Formula, Symmetry, Functional, Index of refraction for a-polarized light (589 nm), Refractive index n_b at 589 nm, Refractive index n_c at 589 nm
ScLiK2P2, Ibam, r2SCAN+rVV10 shifted to the HSE06 gap, 2.62, 2.52, 2.92